DFT results

Within DFT (r2SCAN), Sc substituting for Ni at the NiGe(101)/Ge(111) interface (areal density 0.9 × 10¹⁴ cm⁻²) (remark: another sort of site lies lower; a nearly equal site gives another shift; the Fermi level reaches a band edge; an idealized interface; this method failed its lab check) is found to have a shift of the electron barrier (doped less clean) of -0.03 eV.